Simulation summary

Task: estimate the r²SCAN result for Pb<sub>3</sub>RhLa (space group I4mm, tetragonal).
Answer: formation enthalpy -0.46 eV per atom

Task: estimate the HSE result for ordered CaCu<sub>2</sub>Te<sub>1.5</sub>Se<sub>0.5</sub> (space group Cm, monoclinic).
Answer: formation enthalpy -0.87 eV per atom

Q: What does rVV10 give for VSe<sub>2</sub> (space group P6<sub>3</sub>mc, hexagonal)?
A: The formation enthalpy is -0.63 eV per atom.

Q: What does PET-OMat-S (machine-learned potential) give for B2Al2NAs2P (space group P1)?
A: The formation enthalpy is -0.28 eV per atom.